DFT results

Calculations on alpha-cristobalite silica (P41212) (under biaxial strain of +1.2% in the (001) plane) with non-SCC DFTB (tight binding) yield an E(ε) − E(0) of 0.839 meV per atom and a mean in-plane normal stress in the tension-positive convention of 0.843 GPa.
With DFT (PBE), we obtain for tetragonal indium monotelluride (I4/mcm) (uniaxial strain ∥ [110]: -2.25%, transverse dimensions constant) an E(ε) − E(0) of 2.396 meV per atom and a uniaxial stress (+ tensile, − compressive) of -0.842 GPa.
With MACE-MPA-0 (machine-learned potential), we obtain for Ag5InSbO6 (P312) a c44 of 17.05 GPa.
With PET-OMat-S (machine-learned potential), we obtain for tetragonal Ba2O6PbZr (P4/mmm) (remark: without LO-TO splitting) a highest optical phonon frequency at Γ of 685 cm^-1.